According to DFT-r2SCAN, Pd substituting for Mg in chalcopyrite MgSiAs2 (I-42d) (1 in 16) has an a-axis length of 5.929 Å, a c-axis length of 10.57 Å, an average distance from the dopant site to its 4 nearest neighbors of 2.486 Å and a ΔV_atom/V_atom of -0.704 %.
At the DFT-r2SCAN level, AuTi₃C (#63) shows an a-axis length of 3.114 Å, a cell length b of 11.11 Å and a c-axis length of 8.423 Å.
According to DFT-r2SCAN, substitutional iron on the cobalt site in AlCoMn₂ (#99) (1 in 8) has an a-axis length of 2.961 Å, a c-axis length of 5.914 Å, an average distance from the dopant site to its 14 nearest neighbors of 2.709 Å and a ΔV_atom/V_atom of 0.513 %.
At the DFT-r2SCAN level, substitutional rhodium on the zinc site (site 2 of 3) in 6H-ZnS (1 in 18) shows an a-axis length of 3.810 Å, a c-axis length of 18.71 Å, an average distance from the dopant site to its 4 nearest neighbors of 2.380 Å and a ΔV_atom/V_atom of 0.372 %.
At the DFT-PBEsol level, HgTe (C2) shows an a-axis length of 15.62 Å, a cell length b of 9.015 Å and a c-axis length of 10.18 Å.
According to DFT-r2SCAN, BaMg6Sn2 (P4/mmm) has an a-axis length of 4.815 Å and a c-axis length of 10.34 Å.
At the DFT-HSE06 level, substitutional magnesium on the gold site in AuNa₃O₂ (#136) (1 in 8) shows an a-axis length of 9.714 Å, a c-axis length of 4.573 Å, an average distance from the dopant site to its 2 nearest neighbors of 1.861 Å and a ΔV_atom/V_atom of 0.092 %.
According to DFT-r2SCAN, K3CaHP2O8 (C2/m) has an a-axis length of 9.880 Å, a cell length b of 5.725 Å and a c-axis length of 7.398 Å.
At the DFT-r2SCAN level, AlCuPtZr (#216) shows an a-axis length of 6.335 Å, a theoretical density of 9.847 g/cm^3, an average nearest-neighbor distance ⟨d_NN⟩ of 2.743 Å and a shortest interatomic distance d_min of 2.743 Å.
According to DFT-r2SCAN, Ir substituting for Pb in galena (PbS) (Fm-3m) (12.5% Ir) has an a-axis length of 5.865 Å, an average distance from the dopant site to its 6 nearest neighbors of 2.547 Å and a ΔV_atom/V_atom of -5.408 %.
At the DFT-HSE06 level, substitutional cesium on the rubidium site in RbPO₃ (#14) (1 in 8) shows an a-axis length of 6.622 Å, a cell length b of 4.292 Å, a c-axis length of 13.41 Å, an average distance from the dopant site to its 7 nearest neighbors of 3.122 Å and a ΔV_atom/V_atom of 1.677 %.
According to DFT-PBEsol, Al₇P₆As (#44) has an a-axis length of 3.891 Å, a cell length b of 27.22 Å and a c-axis length of 5.495 Å.
According to DFT-r2SCAN, substitutional tantalum on the zirconium site in Bi₂FeZr₃Hf₃ (#189) (11.1% Ta) has an a-axis length of 7.822 Å, a c-axis length of 3.665 Å, an average distance from the dopant site to its 13 nearest neighbors of 3.237 Å and a ΔV_atom/V_atom of -0.534 %.
At the DFT-r2SCAN level, AlGa₂Zr₆ (#189) shows an a-axis length of 7.565 Å, a c-axis length of 3.798 Å, a theoretical density of 6.298 g/cm^3, an average nearest-neighbor distance ⟨d_NN⟩ of 2.854 Å and a shortest interatomic distance d_min of 2.778 Å.
At the DFT-r2SCAN level, C substituting for N (site 2 of 3) in Ga2Al3N5 (C2/m) (1 in 20) shows an a-axis length of 9.247 Å, a cell length b of 4.107 Å, a c-axis length of 6.538 Å, an average distance from the dopant site to its 6 nearest neighbors of 2.066 Å and a ΔV_atom/V_atom of 0.778 %.
At the DFT-r2SCAN level, In6GaAs7 (R3m) shows an a-axis length of 4.279 Å and a c-axis length of 73.35 Å.